monoclinic C₁₀H₆N₂O₆Re₂ [P2₁/m, no. 11] / r2SCAN+rVV10 / avg. Bader charge (Re) 1.35 e / avg. Bader charge (C) 0.64 e / avg. Bader charge (O) -1.21 e / avg. Bader charge (N) -0.80 e / avg. Bader charge (H) -0.04 e
tetragonal ScMg₂SnC [P4/mmm, no. 123] / r²SCAN / Vzz at the Sc nucleus -11.2 ×10²¹ V/m² / ηQ(Sc) 0.00 / magnitude of the Sc quadrupole coupling constant 59.3 MHz / highest Sc NQR frequency 12.7 MHz / Vzz at the Mg nucleus -3.91 ×10²¹ V/m² / ηQ(Mg) 0.23
Ac2ScMoO6 [P21/c] / r2SCAN+U / average spin moment ms per Mo site including the moments it induces 3 Bohr magnetons
ThU4O10 [C2] / r2SCAN+U / μ0M 0.45 T